DFT results

Calculations on a sheet of BC15 (far pair) with WC (remark: doubtful: it includes the strain energy of another functional's geometry) yield a defect–defect interaction energy (negative if attractive) of -0.112 eV.

Calculations on ZnAg5Sb2 (Cm) (closely spaced dopants) with PET-OMat-S (machine-learned potential) yield a defect–defect interaction energy (negative if attractive) of -0.037 eV.

Calculations on a sheet of BC8 (close pair) with PBE yield a defect–defect interaction energy (negative if attractive) of 1.026 eV.

Calculations on BiSi15 (P1) (dopant pair: middle) with GFN1-xTB (tight binding) (remark: doubtful: the reference from which the result counts may be unsound) yield a defect–defect interaction energy (negative if attractive) of 0.217 eV.